According to r2SCAN+D3(BJ), VIn7Se8 (space group P-6m2) (close pair) has a shortest V–V distance of 1.896 Å.
According to DFT-PBEsol, Al₃Ni₁₂V₂Zr₁₃ (space group P1) (close dopant pair) has a shortest V–V distance of 3.301 Å.